Relaxed structures from a DFT study of the reaction Zr(NMe2)4 → Zr(NMe2)3* + NMe2* (dissociative adsorption) on bare monoclinic ZrO2(-111)

They can include metastable forms, forms that only their symmetry keeps from distorting, and reference structures, such as a clean host or a free molecule. Many lattices were held, and may come from another functional. Learned potentials proposed many of the starting structures, and made any amorphous part.

A slab (8 C, 24 H, 4 N, 72 O and 37 Zr atoms), relaxed in r2SCAN+rVV10 with the first 36 atoms held:
145
Lattice="11.9703 0 0 -4.9808 11.1149 0 0 0 27.5" pbc="T T F"
O 8.003 3.232 6
O 2.352 6.937 6
O -3.298 10.642 6
O 10.682 0.442 6.446
O 5.031 4.147 6.446
O -0.619 7.852 6.446
O 4.436 0.532 6.537
O -1.214 4.237 6.537
O 5.106 7.942 6.537
O 8.232 0.659 6.926
Zr 9.528 2.347 6.899
O 2.582 4.364 6.926
Zr 3.877 6.052 6.899
O -3.069 8.069 6.926
Zr -1.773 9.757 6.899
O 1.8 2.027 7.142
O 8.12 5.732 7.142
O 2.47 9.437 7.142
Zr 3.832 2.599 7.155
Zr -1.819 6.304 7.155
Zr 4.501 10.009 7.155
Zr 6.307 0.128 7.431
Zr 0.589 0.353 7.428
Zr 0.657 3.833 7.431
Zr 6.909 4.058 7.428
Zr 6.976 7.538 7.431
Zr 1.258 7.763 7.428
O 5.876 2.143 7.948
O 0.226 5.848 7.948
O 6.546 9.553 7.948
O -0.562 2.257 8.149
O 5.758 5.962 8.149
O 0.108 9.667 8.149
O 8.593 3.098 8.498
O 2.943 6.803 8.498
O -2.708 10.508 8.498
O 3.774 2.932 9.14
O -1.885 6.663 9.144
O 4.439 10.359 9.142
O 6.692 0.206 9.521
O 1.04 3.91 9.512
O 7.368 7.625 9.529
O 0.255 0.295 9.742
O 6.564 4.004 9.743
O 0.921 7.728 9.738
Zr 5.557 2.057 10.047
Zr -0.127 5.785 10.066
Zr 6.188 9.491 10.099
O -1.4 4.18 10.213
O 4.914 7.864 10.208
O 4.258 0.474 10.271
Zr -0.272 2.28 10.277
Zr 6.048 6.005 10.276
Zr 0.4 9.717 10.321
Zr 8.616 3.599 10.505
Zr 2.961 7.293 10.487
Zr -2.683 10.997 10.512
O 9.741 1.732 10.578
O 4.077 5.424 10.583
O -1.572 9.144 10.578
Zr 2.791 3.834 10.742
Zr 8.526 0.101 10.812
Zr -2.823 7.529 10.789
O 1.79 1.878 11.086
O 8.089 5.604 11.089
O 2.465 9.298 11.089
O 7.299 1.945 11.308
O 1.633 5.688 11.292
O -3.985 9.383 11.346
O 4.571 2.965 11.664
O -1.067 6.682 11.675
O 5.223 10.327 11.679
O -0.277 2.748 12.294
O 6.025 6.464 12.314
O 0.4 10.084 12.377
O 8.861 3.619 12.61
O 3.142 7.333 12.638
O -2.356 11.04 12.715
O 2.451 3.792 12.839
O -3.172 7.442 12.934
O 8.113 0.027 12.957
Zr 7.717 5.512 13.348
Zr 2.18 9.204 13.266
Zr 1.394 1.846 13.351
Zr 7.676 2.057 13.368
Zr 1.998 5.769 13.389
Zr -3.639 9.466 13.402
O 0.251 0.154 13.633
Zr 4.49 3.362 13.624
O 6.529 3.856 13.697
O 0.065 5.213 13.729
Zr -1.207 6.889 13.782
Zr 4.382 0.015 13.913
O 5.729 1.54 13.875
Zr -1.238 3.51 13.873
Zr 5.134 7.239 13.922
O 6.464 8.912 13.917
Zr 5.186 10.72 14.02
O 0.932 7.6 14.113
O 3.282 1.85 14.322
O 9.522 1.762 14.294
O 9.561 5.312 14.335
O 3.879 5.381 14.282
O 3.959 9.019 14.333
O -1.617 9.012 14.359
O 0.332 2.693 14.791
O 6.653 6.351 14.815
O 1.149 10.103 14.842
Zr 0.035 8.889 15.946
H -3.033 10.192 16.046
N -0.987 6.928 16.117
N 5.427 10.721 16.101
N -1.016 10.841 16.195
H 0.758 5.753 16.326
H -2.904 7.833 16.283
H 2.144 0.807 16.407
H 10.53 1.682 16.41
H 5.222 8.639 16.387
H -0.752 4.849 16.503
H 9.086 6.106 16.608
C -2.421 10.921 16.591
H 5.778 0.686 16.703
C -0.262 5.814 16.714
C -2.311 7.033 16.741
H 4.331 1.72 16.825
C 10.713 0.75 16.939
C 5.68 9.514 16.856
H 2.754 9.722 16.932
C 4.723 0.704 16.987
H 6.759 9.299 16.968
H -0.201 0.759 17.262
N 1.017 8.821 17.747
H -2.554 10.697 17.661
H -0.2 5.911 17.807
H -2.246 7.235 17.822
H 10.097 0.736 17.855
C 2.349 9.39 17.894
H 5.265 9.588 17.874
H 4.651 0.483 18.062
H 3.046 8.647 18.31
H 2.344 10.254 18.579
H -0.526 7.997 18.919
C 0.494 8.381 19.021
H 1.109 7.581 19.462
H 0.468 9.208 19.75

A slab (8 C, 24 H, 4 N, 72 O and 37 Zr atoms), relaxed in r2SCAN+rVV10 with the first 36 atoms held:
145
Lattice="11.9703 0 0 -4.9808 11.1149 0 0 0 27.5" pbc="T T F"
O 8.003 3.232 6
O 2.352 6.937 6
O -3.298 10.642 6
O 10.682 0.442 6.446
O 5.031 4.147 6.446
O -0.619 7.852 6.446
O 4.436 0.532 6.537
O -1.214 4.237 6.537
O 5.106 7.942 6.537
O 8.232 0.659 6.926
Zr 9.528 2.347 6.899
O 2.582 4.364 6.926
Zr 3.877 6.052 6.899
O -3.069 8.069 6.926
Zr -1.773 9.757 6.899
O 1.8 2.027 7.142
O 8.12 5.732 7.142
O 2.47 9.437 7.142
Zr 3.832 2.599 7.155
Zr -1.819 6.304 7.155
Zr 4.501 10.009 7.155
Zr 6.307 0.128 7.431
Zr 0.589 0.353 7.428
Zr 0.657 3.833 7.431
Zr 6.909 4.058 7.428
Zr 6.976 7.538 7.431
Zr 1.258 7.763 7.428
O 5.876 2.143 7.948
O 0.226 5.848 7.948
O 6.546 9.553 7.948
O -0.562 2.257 8.149
O 5.758 5.962 8.149
O 0.108 9.667 8.149
O 8.593 3.098 8.498
O 2.943 6.803 8.498
O -2.708 10.508 8.498
O 3.772 2.924 9.142
O -1.888 6.66 9.143
O 4.436 10.353 9.142
O 6.69 0.203 9.52
O 1.039 3.904 9.513
O 7.367 7.627 9.529
O 0.258 0.295 9.74
O 6.562 4.002 9.745
O 0.922 7.729 9.738
Zr 5.56 2.055 10.048
Zr -0.128 5.783 10.066
Zr 6.189 9.492 10.096
O -1.397 4.179 10.227
O 4.915 7.865 10.222
O 4.259 0.473 10.284
Zr -0.274 2.277 10.281
Zr 6.046 6.006 10.279
Zr 0.402 9.716 10.321
Zr 8.614 3.599 10.504
Zr 2.961 7.292 10.489
Zr -2.682 10.994 10.514
O 9.734 1.734 10.561
O 4.073 5.422 10.575
O -1.573 9.144 10.574
Zr 2.792 3.829 10.742
Zr 8.531 0.1 10.817
Zr -2.822 7.528 10.789
O 1.788 1.872 11.096
O 8.084 5.612 11.088
O 2.465 9.299 11.094
O 7.299 1.934 11.309
O 1.633 5.684 11.288
O -3.986 9.385 11.354
O 4.573 2.968 11.665
O -1.069 6.688 11.666
O 5.24 10.351 11.667
O -0.304 2.684 12.31
O 6.006 6.431 12.323
O 0.391 10.069 12.383
O 8.843 3.63 12.596
O 3.135 7.326 12.64
O -2.374 11.026 12.731
O 2.445 3.781 12.838
O -3.168 7.438 12.942
O 8.14 0.015 12.974
Zr 7.708 5.504 13.348
Zr 2.172 9.2 13.276
Zr 1.388 1.84 13.361
Zr 7.673 2.064 13.372
Zr 1.989 5.76 13.384
Zr -3.644 9.453 13.413
Zr 4.484 3.353 13.627
O 6.522 3.85 13.719
O 0.052 5.2 13.69
O 0.25 0.132 13.76
Zr -1.213 6.861 13.78
Zr 4.39 0.004 13.923
O 5.723 1.529 13.864
Zr -1.26 3.489 13.888
Zr 5.121 7.219 13.934
O 6.448 8.887 13.866
Zr 5.189 10.681 14.031
O 0.928 7.584 14.123
O 3.28 1.84 14.326
O 9.485 1.817 14.308
O 9.547 5.293 14.339
O 3.864 5.371 14.293
O -1.613 9.003 14.403
O 3.944 8.995 14.364
O 0.348 2.717 14.791
O 6.649 6.351 14.821
O 1.157 10.088 14.846
Zr 0.002 8.854 15.941
N -0.966 6.87 16.068
H -3.009 10.264 16.094
N 5.224 10.886 16.094
N -0.971 10.84 16.215
H 0.117 0.679 16.259
H 0.759 5.659 16.259
H -2.834 7.851 16.331
H 3.216 10.276 16.296
H 2.243 0.868 16.457
H -0.763 4.814 16.56
C -2.362 10.966 16.633
H 5.862 0.629 16.684
C -0.24 5.777 16.691
H 2.233 7.892 16.689
C 11.168 0.557 16.826
H 4.453 1.72 16.78
H 9.134 6.151 16.772
C -2.225 7.064 16.791
C 3.966 10.885 16.804
H 8.542 0.798 16.898
C 4.811 0.698 16.972
H 10.789 1.575 17.032
H -2.488 10.748 17.705
H 11.401 0.096 17.802
H -0.127 5.941 17.773
H -2.046 7.336 17.845
C 1.968 8.07 17.753
H 4.086 10.503 17.833
N 0.704 8.772 17.861
H 4.735 0.517 18.052
H 1.951 7.08 18.237
H 2.805 8.649 18.166
C 0.337 9.082 19.216
H -0.637 9.58 19.241
H 1.069 9.752 19.696
H 0.266 8.178 19.842

A slab (8 C, 24 H, 4 N, 72 O and 37 Zr atoms), relaxed in r2SCAN+rVV10 with the first 36 atoms held:
145
Lattice="11.9703 0 0 -4.9808 11.1149 0 0 0 27.5" pbc="T T F"
O 8.003 3.232 6
O 2.352 6.937 6
O -3.298 10.642 6
O 10.682 0.442 6.446
O 5.031 4.147 6.446
O -0.619 7.852 6.446
O 4.436 0.532 6.537
O -1.214 4.237 6.537
O 5.106 7.942 6.537
O 8.232 0.659 6.926
Zr 9.528 2.347 6.899
O 2.582 4.364 6.926
Zr 3.877 6.052 6.899
O -3.069 8.069 6.926
Zr -1.773 9.757 6.899
O 1.8 2.027 7.142
O 8.12 5.732 7.142
O 2.47 9.437 7.142
Zr 3.832 2.599 7.155
Zr -1.819 6.304 7.155
Zr 4.501 10.009 7.155
Zr 6.307 0.128 7.431
Zr 0.589 0.353 7.428
Zr 0.657 3.833 7.431
Zr 6.909 4.058 7.428
Zr 6.976 7.538 7.431
Zr 1.258 7.763 7.428
O 5.876 2.143 7.948
O 0.226 5.848 7.948
O 6.546 9.553 7.948
O -0.562 2.257 8.149
O 5.758 5.962 8.149
O 0.108 9.667 8.149
O 8.593 3.098 8.498
O 2.943 6.803 8.498
O -2.708 10.508 8.498
O 3.775 2.934 9.14
O -1.887 6.665 9.144
O 4.441 10.362 9.141
O 6.691 0.206 9.521
O 1.04 3.906 9.511
O 7.37 7.628 9.529
O 0.257 0.295 9.743
O 6.564 4.006 9.745
O 0.921 7.73 9.739
Zr 5.558 2.058 10.046
Zr -0.128 5.785 10.066
Zr 6.19 9.49 10.096
O -1.399 4.18 10.213
O 4.912 7.865 10.199
O 4.255 0.476 10.268
Zr -0.272 2.28 10.283
Zr 6.046 6.009 10.278
Zr 0.401 9.72 10.319
Zr 8.617 3.605 10.505
Zr 2.962 7.295 10.486
Zr -2.682 10.997 10.515
O 9.74 1.734 10.58
O 4.079 5.424 10.587
O -1.573 9.146 10.58
Zr 2.791 3.832 10.741
Zr 8.532 0.1 10.814
Zr -2.821 7.529 10.792
O 1.789 1.876 11.093
O 8.085 5.613 11.091
O 2.465 9.302 11.088
O 7.3 1.943 11.304
O 1.631 5.683 11.285
O -3.988 9.382 11.356
O 4.569 2.961 11.664
O -1.07 6.681 11.673
O 5.23 10.322 11.675
O -0.286 2.731 12.305
O 6.027 6.488 12.315
O 0.398 10.098 12.373
O 8.856 3.635 12.601
O 3.138 7.324 12.626
O -2.359 11.032 12.729
O 2.449 3.79 12.84
O -3.164 7.451 12.948
O 8.143 0.03 12.966
Zr 2.176 9.203 13.267
Zr 1.389 1.848 13.363
Zr 7.672 2.074 13.358
Zr 7.713 5.523 13.354
Zr 1.992 5.767 13.38
Zr -3.645 9.469 13.409
Zr 4.485 3.365 13.624
O 0.244 0.148 13.652
O 6.521 3.87 13.687
O 0.06 5.206 13.718
Zr -1.206 6.874 13.789
Zr 4.396 0.02 13.918
O 5.732 1.551 13.879
Zr -1.253 3.498 13.889
Zr 5.117 7.239 13.925
O 6.454 8.927 13.95
Zr 5.182 10.717 14.022
O 0.932 7.6 14.104
O 9.491 1.802 14.3
O 3.283 1.851 14.324
O 9.55 5.306 14.349
O 3.872 5.386 14.285
O 3.929 8.991 14.336
O -1.6 9.015 14.402
O 0.327 2.689 14.804
O 6.644 6.361 14.82
O 1.169 10.112 14.839
Zr 0.022 8.886 15.938
N -0.928 6.891 16.075
H -2.978 10.236 16.051
N 5.341 10.795 16.077
H 8.338 0.402 16.155
N -0.971 10.863 16.21
H 0.834 5.738 16.263
H -2.822 7.819 16.33
H 2.197 0.843 16.437
H 7.014 9.592 16.412
H -0.655 4.845 16.583
H 2.295 8.082 16.563
C -2.37 10.954 16.609
H 5.836 0.683 16.71
C -0.165 5.825 16.703
C 9.219 0.278 16.796
H 4.407 1.747 16.791
H 9.203 6.133 16.818
C -2.185 7.065 16.805
C 4.781 0.73 16.982
C 6.304 10.212 16.967
H 9.471 1.271 17.208
H 6.874 10.97 17.533
C 2.078 8.227 17.642
H 3.921 10.753 17.636
H 5.82 9.552 17.71
H -2.508 10.715 17.676
H -0.044 6.006 17.781
N 0.771 8.822 17.84
H -2.007 7.37 17.851
H 2.893 8.871 18.006
H 4.693 0.542 18.061
H 2.175 7.237 18.114
C 0.473 9.106 19.217
H -0.526 9.544 19.305
H 1.193 9.817 19.653
H 0.497 8.197 19.841

A slab (8 C, 24 H, 4 N, 72 O and 37 Zr atoms), relaxed in r2SCAN+rVV10 with the first 36 atoms held:
145
Lattice="11.9703 0 0 -4.9808 11.1149 0 0 0 27.5" pbc="T T F"
O 8.003 3.232 6
O 2.352 6.937 6
O -3.298 10.642 6
O 10.682 0.442 6.446
O 5.032 4.147 6.446
O -0.619 7.852 6.446
O 4.436 0.532 6.537
O -1.214 4.237 6.537
O 5.106 7.942 6.537
O 8.232 0.659 6.926
Zr 9.528 2.347 6.899
O 2.582 4.364 6.926
Zr 3.877 6.052 6.899
O -3.069 8.069 6.926
Zr -1.773 9.757 6.899
O 1.8 2.027 7.142
O 8.12 5.732 7.142
O 2.47 9.437 7.142
Zr 3.832 2.599 7.155
Zr -1.819 6.304 7.155
Zr 4.501 10.009 7.155
Zr 6.307 0.128 7.431
Zr 0.589 0.353 7.428
Zr 0.657 3.833 7.431
Zr 6.909 4.058 7.428
Zr 6.976 7.538 7.431
Zr 1.258 7.762 7.428
O 5.876 2.143 7.948
O 0.226 5.848 7.948
O 6.546 9.553 7.948
O -0.562 2.257 8.149
O 5.758 5.962 8.149
O 0.108 9.667 8.149
O 8.593 3.098 8.498
O 2.943 6.803 8.498
O -2.708 10.508 8.498
O 3.774 2.932 9.14
O -1.885 6.663 9.143
O 4.439 10.359 9.142
O 6.692 0.206 9.521
O 1.041 3.91 9.511
O 7.368 7.625 9.529
O 0.254 0.295 9.743
O 6.564 4.004 9.743
O 0.921 7.728 9.738
Zr 5.558 2.057 10.047
Zr -0.127 5.785 10.066
Zr 6.187 9.492 10.099
O -1.4 4.18 10.214
O 4.914 7.865 10.21
O 4.259 0.474 10.272
Zr -0.272 2.28 10.278
Zr 6.048 6.005 10.276
Zr 0.4 9.717 10.321
Zr 8.617 3.6 10.506
Zr 2.962 7.293 10.487
Zr -2.683 10.997 10.513
O 9.741 1.732 10.578
O 4.078 5.424 10.583
O -1.571 9.144 10.578
Zr 2.791 3.834 10.742
Zr 8.525 0.102 10.812
Zr -2.823 7.529 10.79
O 1.79 1.877 11.086
O 8.09 5.604 11.089
O 2.464 9.297 11.089
O 7.299 1.945 11.308
O 1.633 5.688 11.291
O -3.985 9.383 11.346
O 4.571 2.965 11.664
O -1.067 6.682 11.674
O 5.223 10.329 11.679
O -0.277 2.746 12.294
O 6.024 6.461 12.315
O 0.399 10.084 12.377
O 8.86 3.619 12.61
O 3.144 7.332 12.638
O -2.356 11.039 12.716
O 2.451 3.791 12.838
O -3.171 7.443 12.935
O 8.112 0.027 12.956
Zr 7.717 5.512 13.349
Zr 2.178 9.202 13.267
Zr 1.394 1.846 13.352
Zr 7.676 2.057 13.369
Zr 1.998 5.768 13.388
Zr -3.64 9.466 13.403
O 0.251 0.153 13.637
Zr 4.49 3.362 13.625
O 6.529 3.856 13.7
O 0.065 5.211 13.729
Zr -1.206 6.889 13.783
Zr 4.382 0.015 13.913
O 5.73 1.539 13.875
Zr -1.239 3.51 13.873
Zr 5.132 7.238 13.921
O 6.462 8.91 13.91
Zr 5.184 10.718 14.014
O 0.931 7.598 14.107
O 9.521 1.762 14.294
O 3.282 1.85 14.322
O 9.561 5.311 14.336
O 3.878 5.38 14.283
O 3.958 9.018 14.331
O -1.617 9.013 14.365
O 0.332 2.693 14.791
O 6.653 6.352 14.815
O 1.148 10.1 14.843
Zr 0.027 8.892 15.95
N -0.988 6.928 16.115
H -3.033 10.207 16.055
N 5.426 10.714 16.094
N -1.013 10.848 16.199
H 0.764 5.765 16.329
H -2.906 7.83 16.282
H 2.153 0.821 16.411
H 10.557 1.674 16.397
H 5.183 8.638 16.391
H -0.742 4.851 16.506
H 9.087 6.105 16.61
C -2.416 10.934 16.598
H 5.788 0.68 16.706
C -0.258 5.82 16.716
C -2.311 7.032 16.74
H 4.35 1.726 16.82
C 5.671 9.504 16.847
C 10.732 0.741 16.927
H 6.748 9.265 16.934
H 2.737 9.687 16.936
C 4.733 0.708 16.987
H -0.18 0.737 17.241
H -2.547 10.715 17.669
H 10.124 0.736 17.848
H -0.198 5.921 17.809
H -2.244 7.236 17.82
N 0.991 8.812 17.761
C 2.33 9.365 17.9
H 5.281 9.589 17.874
H 4.657 0.492 18.062
H 3.02 8.616 18.318
H 2.34 10.233 18.58
H -0.558 8.014 18.94
C 0.467 8.385 19.038
H 1.072 7.577 19.48
H 0.454 9.213 19.764
